Computed values

Crystal & Space group & System & Functional & Remark & Migration barrier within the (001) plane [eV] & Upper-bound activation energy for migration in three dimensions [eV] & Peak energy of the highest impurity–vacancy exchange step, measured from the most strongly bound impurity–vacancy pair [eV] \\
\hline
HfB2 & P6/mmm & Sc migration by the vacancy mechanism, on Hf's site, paired with a vacancy of Hf & r²SCAN & not checked against measurements; activation energies built on it missed their lab check & 6.48 & 9.02 & 5.28 \\